First-principles data

Formula & Symmetry & Case & Theory & Remark & Result \\
\hline
orthorhombic AgH4KTl2 & Imm2 & - & DFT-PBEsol & - & onset energy of strong light absorption (abs. coeff. 10/μm) 1.834 eV; spectral reflectance at 589 nm 36.90 %; 589 nm extinction coefficient 0.729; RI at 193 nm 1.116; 193 nm extinction coefficient 1.258 \\
monoclinic Co3Cr12Nb4NiTa4 & C2/m & - & DFT-PBEsol & - & ρ 10.29 g/cc; average nearest-neighbor distance 2.508 angstrom; unit-cell parameter a 9.825 angstrom; b 9.436 angstrom; lattice constant c 8.176 angstrom; angle β between the conventional lattice vectors a and c 123.7 deg \\
monoclinic Cs2S4SrZn2 (110) & C2/m & t_film = 11.8 Å & DFT-HSE06 & - & ionization potential 5.54 eV \\
MnRh2Al & Fm-3m & Cr substituting for Mn, 1 in 8 & DFT-PBEsol & - & substitution energy E_sub 0.47 eV \\
orthorhombic Br3Ca2Cl4Cs4I & Amm2 & - & DFT-r2SCAN & - & me* 0.38 m0 \\
Rb2MgCrH6 & P-3m1 & - & DFT (LDA) & - & maximum site-projected spin moment 1.759 μB \\
MnFe6Ga & P-6m2 & - & rev-vdW-DF2 & doubtful & D(E) averaged from about 0.4 eV below to about 0.4 eV above EF 1.071 states/eV per atom; DOS spin polarization near EF 0.14 %; maximum site-projected spin moment 2.443 μB \\
KInGe2O6 & C2/c & P substituting for O (site 2 of 3), 1 in 24 & DFT-HSE06 & - & theoretical largest spacing between adjacent energy levels near the Fermi level 2.363 eV; theoretical energy gap between occupied and unoccupied states 2.363 eV; cell spin magnetic moment 1 μB; maximum site-projected spin moment 0.442 μB \\
hexagonal BaPtZn & P63/mmc & neutral vacancy on the Pt sublattice, cell size N_atoms = 36 & DFT-HSE06 & - & D(E) averaged from about 0.4 eV below to about 0.4 eV above EF 0.372 states/eV per atom \\
hexagonal AgCo3 & P-6m2 & Zn-on-Ag substitution, 1 of 9 replaced & r2SCAN+rVV10 & doubtful: it includes the strain energy of another functional's geometry & substitution energy E_sub -1.08 eV \\
monoclinic AuSc4Se3 & P2/c & neutral H interstitial, 32-atom host supercell, chemical potentials taken from the elemental phases & PET-OMat-S (machine-learned potential) & - & formation energy 0.15 eV \\
hexagonal AuLaSi & P63/mmc & Cu-on-Au substitution, Cu doping level: 25% & HSE12s+SOC & - & D(E) averaged from about 0.4 eV below to about 0.4 eV above EF 0.424 states/eV per atom \\
orthorhombic O3SnZn & Pnma & - & MACE-MPA-0 (machine-learned potential) & - & formation enthalpy -1.64 eV per atom \\
cubic H6K2Mn & Fm-3m & - & DFT (LDA) & doubtful & harmonic mean of the directional hole effective masses 2.925 m0 \\
Ta3MoSi2 & Fmm2 & (110) surface, 4.3 Å film & DFT-PBEsol & - & surface energy γ 2.51 J/m^2 \\
rhombohedral Co2Ni2Pt (10-11) & R-3m & t_film = 8.9 Å & DFT-r2SCAN & - & average nearest-neighbor distance 2.426 angstrom; separation of the film's two opposite outermost atomic planes 7.880 angstrom; shortest interatomic distance 2.354 angstrom \\